Calculated properties

Compound, System, Theory, Remark, Result
(101) surface of α-cristobalite SiO2 with OCH3 at a coverage of 4.9 nm⁻², "N atom (in C2H6N; bonded to 2 C, and to C of the surface) of reacted SiMe3(NMe2) (split into C3H9Si (on O) and C3H9N (with CH3 from the slab, with no bond to the surface)), coverage = 0.61/nm2", HSE06 ΔSCF on r2SCAN+rVV10 geometries, "its lab check passed, but had no case like this; other products may be lower", "N 1s core ionization energy (relative to the vacuum level of the surface with no adsorbate, calibrated using one experimental peak) 403.93 eV"
clean monoclinic ZrO2(-111) surface, "N atom (bonded to 2 C and Sn, and to Zr of the surface; one of 2 alike) of intact adsorbed Sn(NMe2)4, coverage = 0.75/nm2", r2SCAN ΔSCF on r2SCAN+rVV10 geometries, "its lab check passed, but had no case like this", "N 1s core ionization energy (relative to the vacuum level of the surface with no adsorbate, calibrated using one experimental peak) 402.96 eV"
bare TiN(100), "surface N atom (bonded to 5 Ti, and to Si of the adsorbate; 0.1 Å above the adsorbate-free surface's top heavy atom) beside intact adsorbed SiCl2, coverage 0.86 per nm²", RPBE ΔSCF on r2SCAN+rVV10 geometries, "its lab check passed, but had no case like this", "binding energy of the N 1s photoemission line (zero at the Fermi level, calibrated using one measured line) 397.36 eV; ΔBE(N 1s) vs. the substrate peak 0.14 eV"
clean monoclinic HfO2(-111) surface, "N atom (bonded to 2 C and Sn, and to Hf of the surface; one of 2 alike) of intact adsorbed Sn(NMe2)4, coverage = 0.76/nm2", r2SCAN ΔSCF on r2SCAN+rVV10 geometries, "its lab check passed, but had no case like this", "N 1s core ionization energy (relative to the vacuum level of the surface with no adsorbate, calibrated using one experimental peak) 403.16 eV"
"Si3N4(0001) (β phase, NH2: 6.0 nm⁻², NH: 6.0 nm⁻²)", "surface N atom (bonded to H and Si, and to W of the adsorbate; accepting an H bond from N, donating an H bond to N; level with the adsorbate-free surface's top heavy atom) beside the adsorbed product of the step N-W(NtBu)2(NMe2)* + NH3 → N-W(NtBu)2(NH2)* + HNMe2 (earlier: W(NtBu)2(NMe2)2 binds at N-H and loses NMe2 as HNMe2), coverage = 0.67/nm2", PBEsol ΔSCF on r2SCAN+rVV10 geometries, "its lab check passed, but had no case like this; the product may have lower forms", "N 1s core ionization energy (relative to the vacuum level of the surface with no adsorbate, calibrated using one experimental peak) 401.12 eV; ΔBE(N 1s) vs. the substrate peak 0.57 eV"